DFT results

Crystal  Case  Functional  Remark  Mean bond length of Ti [Å]  Effective coordination number of Ti  Mean bond length of Ga [Å]  Effective coordination number of Ga
Ga-doped α-PbO₂-type TiO₂ (2 Ga_Ti + 1 V_O per 16 f.u.)  most stable configuration found, fully relaxed cell, P1 symmetry  r²SCAN+rVV10  not checked against measurements; the α-PbO2-type cell's phonons weren't tested  1.937  5.5  1.919  4.8